First-principles data

Crystal & Case & Theory & Remark & Result \\
\hline
an O vacancy holding one H in amorphous In-Ga oxide (In:Ga = 1:5) & mean over sites, Fermi level at the conduction band minimum, against ½O2 and ½H2 & r2SCAN & a learned potential made the glass; not checked against measurements & formation energy in charge state +1 3.72 eV \\
amorphous InGaZnO4 of low density (4.75 g/cm³) & O atom (bonded to 1 In, 1 Ga and 1 Zn; 3.09 Å from the defect) at interstitial H (charge -1; as H on metal; nearest metals Ga at 1.6 Å, In at 2.6 Å, Zn at 2.7 Å, In at 3.4 Å and Ga at 3.6 Å) & LAK on r²SCAN geometries & such values missed their lab check; a learned potential made the glass; usually not the lowest form at this charge; the sign means little, as η is near 1 & ¹⁷O quadrupole coupling constant (C_Q) 5.30 MHz \\
SF6 adsorbed on Si(100)-(2×1), with one OH and one H on each dimer, and every OH on the same side of the row & coverage 0.85 per nm², intact & r²SCAN+rVV10 & at best metastable, as a reacted form is lower in r2SCAN+rVV10 & energy cost of deforming the surface to its adsorbed geometry 0.01 eV; deformation energy of the adsorbate 0.00 eV; adsorbate-slab interaction energy, excluding deformation energies -0.27 eV; non-local dispersion part of the adsorption energy -0.20 eV \\
H-transfer step from adsorbed CH$_{3}$CH to the Ir(211) surface, CH$_{3}$CH* → CH$_{3}$C* + H* & - & optB88-vdW//rev-vdW-DF2 & the same calculation in rev-vdW-DF2 missed its lab check & activation energy (E$_{a}$) relative to the adsorbed reactant state 0.42 eV \\
gas-phase reaction ZrCl$_{2}$I⁻ → ZrCl$_{2}$ + I⁻ & - & ωB97M-V//ωB97X-D3(BJ) & not checked against measurements; a ground state's spin is unsure & 0 K dissociation energy 2.36 eV \\
the aqueous conversion of [Ni(SO3)(H2O)5] (octahedral, triplet, ligand bound by 1 O) to [Ni(SO3)(H2O)4] (octahedral, triplet, ligand bound by 2 O) & balanced by liquid water; ligand, in any protonation state: sulfite & LC-ωPBE-D3(BJ)/SMD//B3LYP-D4 with no outer waters & not checked against measurements & change in standard Gibbs free energy at 25 °C 3.4 kJ/mol \\
Ru(0001), with a quarter layer of O in hcp hollows (2×2) & surface Ru atom (bonded to O and 9 Ru, and to In of the adsorbate; 1.2 Å below the adsorbate-free surface's top heavy atom; one of 3 alike) beside intact adsorbed InCl3, coverage 0.99 per nm² & PBEsol ΔSCF on r²SCAN+rVV10 geometries & its lab check passed, but had no case like this; partly dissociated, with a bond stretched by over 18%; at best metastable, as a reacted form is lower & Ru 3d5/2 binding energy (referenced to the Fermi level, calibrated to one measured line) 280.00 eV; Ru 3d5/2 BE shift from the substrate signal 0.01 eV \\
reaction SiHCl$_{3}$(g) + SiH$_{4}$(g) → SiH$_{3}$SiHCl$_{2}$(g) + HCl(g) & - & transition-state theory with Eckart tunneling on ωB97M-V//ωB97X-D3(BJ) & not checked against measurements & log10 P$_{rxn}$ (per collision, T = 100 °C, high-pressure limit) -39.3; log10 P$_{rxn}$ (per collision, T = 200 °C, high-pressure limit) -31.7; log10 P$_{rxn}$ (per collision, T = 300 °C, high-pressure limit) -26.7; log10 P$_{rxn}$ (per collision, T = 400 °C, high-pressure limit) -23.2 \\
extra lead atom in porous organosilicate glass (SiCOH) with a 2:3 methyl-to-Si ratio & ground-state site in each structural model, averaged over models & DD-PBE0 on r²SCAN geometries & not checked against measurements; the glass is a bond-switching model & (+1/+2) double donor level above the valence band 4.24 eV; (0/+1) donor level above the valence band 6.35 eV \\
one Na atom on free-standing monolayer 1T-TiS2 with two S vacancies, one in each face and as close as they can be & where it lands & r²SCAN+rVV10 & - & Bader partial charge of sodium 0.91 e; nearest-neighbor Na–S distance 2.80 Å; nearest-neighbor Na–Ti distance 3.52 Å \\
Br-transfer step from adsorbed MoBr$_{4}$ to the Mo(110) surface, MoBr$_{4}$* → MoBr$_{3}$* + Br* & - & optB88-vdW//rev-vdW-DF2 & the same calculation in rev-vdW-DF2 missed its lab check; the path may rise further; it probably has a faster way to split; only an estimate, as no saddle converged; a reactant or product has no intact minimum; further bonds break past the saddle & activation energy (E$_{a}$) relative to the adsorbed reactant state 0.00 eV; E$_{TS}$ relative to the gas-phase reactant -6.23 eV \\
phosphosilicate glass with one P to eight Si (modelled as Si32P4O74) & reaction Si-O + NH3 → Si-NH2 + H-O of one molecule with one Si-O bond, at one 1.65 Å bond picked for a low transition state, with the attacked Si bonded to 4 O, and the leaving O to 1 P and 1 Si at an angle of 153° to the bond & transition-state theory on r²SCAN+rVV10 & not checked against measurements; the glass is a bond-switching model; the highest of 2 saddles; rough, as the saddle's unstable mode wasn't resolved; no tunnelling or back reaction & log₁₀(k$_{0}$/s⁻¹) at 900 °C, with the zero-point term absorbed into the prefactor k$_{0}$ 13.8 \\
a-InGaZnO (In:Ga:Zn = 4:2:3) & O atom (bonded to 3 In and 1 Zn; 2.83 Å from the defect) at interstitial H (charge -1; as a hydroxyl; nearest metals Zn at 2.4 Å, In at 2.6 Å, In at 2.6 Å, In at 3.0 Å and In at 3.0 Å) & r2SCAN & such values missed their lab check; a learned potential made the glass; it may ionize in a larger cell; metals trap two of the electrons, and in HSE06 such forms are almost never as stable as charge +1; includes a lasting rearrangement of the glass & ¹⁷O quadrupole coupling constant (C_Q) -4.62 MHz; electric-field-gradient (EFG) asymmetry η 0.63 \\
nitrogen on the oxygen site near the interface of a-HfO$_{2}$ on a-InGaZn$_{4}$O$_{7}$ & at a depth of 2.7 Å in amorphous InGaZn$_{4}$O$_{7}$ from interface 1 & r2SCAN & one site in one model; the glass itself may hold the carrier; includes a wider rearrangement of the stack; the same calculation in HSE06 missed its lab check & trap energy E$_{T}$ − E$_{V}$ for the +3/+2 transition, with respect to the a-InGaZn$_{4}$O$_{7}$ valence band 0.63 eV; trap energy E$_{T}$ − E$_{V}$ for the +2/0 transition, with respect to the a-InGaZn$_{4}$O$_{7}$ valence band 0.79 eV \\
isolated slab with 6 metal-atom layers built from bulk P21/c HfO$_{2}$ in the (100) orientation & 1×2 in-plane supercell, unpassivated & r²SCAN on r²SCAN+rVV10 geometries & not checked against measurements & surface energy γ (mean of both faces) 1.97 J/m²; energy measured from that of the bulk P21/c monoclinic structure 556.1 meV per cation; absolute difference in E$_{vac}$ between the top and bottom surfaces 0.00 eV \\
amorphous indium gallium oxide with an atomic In:Ga ratio of 3:1 & O atom (bonded to 3 In; 3.25 Å from the defect) at an O vacancy (charge +2; the missing O was bonded to 2 In and 2 Ga; nearest metals In at 2.2 Å, Ga at 2.4 Å, In at 2.5 Å, Ga at 2.6 Å and Ga at 3.4 Å) & r2SCAN & not checked against measurements; a learned potential made the glass; includes a lasting rearrangement of the glass; without the cell's charged background, about 0.2 eV higher per unit of positive charge; with the core hole its sign may differ & O 1s binding energy shift in the initial-state approximation, relative to the O mean in the pristine film -0.39 eV; initial-state oxygen 1s core-electron binding energy minus that of the same atom without the defect -0.32 eV \\